DFT results

r2SCAN+rVV10 gives one Kr atom in Si₂₈B₆P₄O₇₅ model of BPSG with three B and two P for every 14 Si (lowest-energy site in one cell, centered 3.02 Å from the nearest atom of the pristine glass, shortest contact Kr–O 3.15 Å) (remark: not checked against measurements; the glass is a bond-switching model) a ΔE_sol (free gas → dissolved state, negative if exothermic) of -0.23 eV and a zero-point energy (ZPE) contribution to the energy of solution of 0.01 eV.